PET-OMAD-S (machine-learned potential) predicts that Sn2CGe (P-4m2) (at 3 GPa) has a mean atomic volume of 20.9 Å³/atom.
optB88-vdW predicts that Ti2SSe3 (P3m1) has an elastic stiffness constant C44 of 4.85 GPa and a Voigt-Reuss-Hill Poisson ratio ν_VRH of 0.313.
HSEsol gives LaAgTa2O7 (I-4m2) (-2% uniaxial strain along [110]) a calculated Eg^dir of 2.680 eV.
DFT-PBE predicts that ordered Hf₀.₅Ti₀.₅O₂ (P2/c, No. 13) (+0.8% isotropic strain within the (001) plane) has a longest center-to-vertex distance in the Hf coordination polyhedron of 2.235 angstrom and a (001) out-of-plane strain of -0.616 %.
rSCAN gives Pb₃F₅Cl (Cmc2₁, No. 36) (4.5 GPa) a mean atomic volume of 16.6 Å³/atom.
revPBE gives Cu₂AgAu (P4/mmm, No. 123) (remark: doubtful) an average Fermi velocity of 8.784 10⁵ m/s.
PET-OMat-S (machine-learned potential) gives BiSb (R3m) a mean atomic volume of 34.3 Å³/atom.
DFT-PBEsol gives ordered In₀.₅Al₀.₅P₀.₅As₀.₅ (Pmm2, No. 25) a mean atomic volume of 24.0 Å³/atom.
MACE-MPA-0 (machine-learned potential) gives ordered Hf₀.₅Zr₀.₅Se₂ (I-4m2, No. 119) (4.5 GPa) a lowest Γ-point phonon frequency excluding acoustic modes (imaginary reported as negative) of 31.82 cm⁻¹.
PBE+U predicts that Ni2SiO4 (Fd-3m) (spins alternating (001) planes) (remark: doubtful: it includes the strain energy of another functional's geometry) has an energy with respect to the ferromagnetically initialized state of 6.66 meV per Ni atom.
rev-vdW-DF2 gives ReMo₃Se₈ (Pmm2, No. 25) (keeping the Mo₃ReS₈ lattice) a near-Fermi-level density of states (DOS, window half-width ≈ 0.4 eV) of 0.245 states/eV per atom.
MEAM (force field) gives CuCo₄ (Cm, No. 8) (uniaxial strain ε = -3% along [100]) an energy relative to the unstrained structure of 7.673 meV/atom and an applied uniaxial stress (σ > 0 for tension) of -7.334 GPa.
DFT-PBEsol gives Al₃NAs₂ (I-4m2, No. 119) a Debye temperature derived from elastic moduli of 444.2 K.
PBE+U gives Mn3SnAs4O16 (Pm) an a-axis length of 5.136 angstrom, a b-axis length of 6.170 angstrom, a lattice parameter c of 10.50 angstrom and a conventional-cell β of 90.60 °.
CHGNet 0.3.0+D3(BJ) (machine-learned potential) gives Cu2InScO4 (P-31m) (+1.5% uniaxial strain along [0001]) an energy relative to the unstrained structure of 1.903 meV/atom and an applied uniaxial stress (σ > 0 for tension) of 3.075 GPa.
DFT-PBEsol gives ZnInAs (F-43m, No. 216) a density ρ of 6.120 g/cm3, a ⟨dNN⟩ of 2.822 angstrom, an a-axis length of 6.518 angstrom and a ⟨d⟩ from the In site to its 4 NNs of 2.822 angstrom.
revTPSS gives Hf₅O₄N (R-3m, No. 166) (remark: doubtful: it includes the strain energy of another functional's geometry) a heat of formation of -2.13 eV per atom.
PET-MAD-S 1.6 (machine-learned potential) predicts that NaAsNBr (R3m, No. 160) (remark: without LO-TO splitting) has a highest optical phonon frequency at Γ of 447 cm⁻¹.
DFT (r2SCAN) gives Lu₂La₂N₃F₃ (Pm, No. 6) a mean atomic volume of 15.8 Å³/atom.
DFT (r2SCAN) gives Ga₃Ag₃TaY (P-4m2, No. 115) (+0.5% isotropic strain within the (110) plane) a (110) out-of-plane strain of -0.475 %.
PBE0@PBE gives InLiO₂ (P-6m2, No. 187) (under a pressure of 4 GPa, starting symmetry P3m1) a calculated Eg^dir of 3.247 eV.
DFT (LDA) predicts that IrCu (P4/mmm) (on the lattice of AlCu) has a near-Fermi-level density of states (DOS, window half-width ≈ 0.2 eV) of 1.622 states/eV per atom, an average Fermi velocity of 3.279 10⁵ m/s and a maximum site-projected spin moment of 0.000 μB.
DFT-PBE gives Sn₂FeDy (Cmcm, No. 63) (remark: 4f levels left out) a calculated Eg sampled on the k-grid (possibly larger than the full-zone gap, set to 0 when less than 0.1 eV) of 0.00 eV.
DFT-PBEsol gives an ultrathin sheet of MoS₂ (ε_biax = -1.6% in plane) a CBM depth below vacuum of 4.05 eV.